Calculated properties

r²SCAN+D3(BJ) gives the (11-20) surface of In3Ga2P3As2 (R3m) (4.1 Å film) a theoretical band gap Eg of 1.96 eV.
PBE predicts that monoclinic Sb3Ga3P2As4 (Cm) has a theoretical band gap Eg of 0.00 eV.
vdW-DF gives a sheet of BiSbTe3 (R3m) (1 layer) a theoretical band gap Eg of 0.98 eV.
GW (G0W0 from PBE) predicts that tausonite (strontium titanate) has a theoretical band gap Eg of 3.39 eV. Measurements on it find a band gap of 3.3 eV (cubic perovskite, indirect, approximate).